Computed values

According to mBJ, MgV2O6 (C2/m) (at 4 GPa) has a hole effective mass mh* harmonically averaged over directions of 2.198 m_0.
According to GLLB-SC, ordered AlAs0.25Sb0.75 (Cm) (-0.75% biaxial strain in the (010) plane) has a hole effective mass mh* harmonically averaged over directions of 0.254 m_0.
At the GFN1-xTB (tight binding) level, ordered MoS0.5Se1.5 (Imm2) (remark: doubtful: it relaxed to a cell whose proportions differ from the given one's by over 8%) shows a hole effective mass mh* harmonically averaged over directions of 1.319 m_0.
According to DFT (PBEsol), the yttrium aluminum nitride YAl7N8 (P3m1) has a hole effective mass mh* harmonically averaged over directions of 1.041 m_0.